Simulation summary

formula; system; functional; remark; shortest bond length Pt-Pt [Å]; longest bond length Pt-Pt [Å]; bond length Pt-Ru (to the adsorbate) [Å]
pristine Pt(111); "surface Pt atom (bonded to 9 Pt, and to Ru of the adsorbate; level with the adsorbate-free surface's top heavy atom) beside the adsorbed product of the step Ru(dmbd)(CO)3 → C9H9O3Ru* + H* (Ru(dmbd)(CO)3 dissociates at a C-H bond of one of the diene's methyls; dmbd = 2,3-dimethylbutadiene), coverage 0.94 per nm²"; r2SCAN+rVV10; "the program warned about the relaxation's electronic state; the product may have lower forms"; 2.69; 2.88; 2.84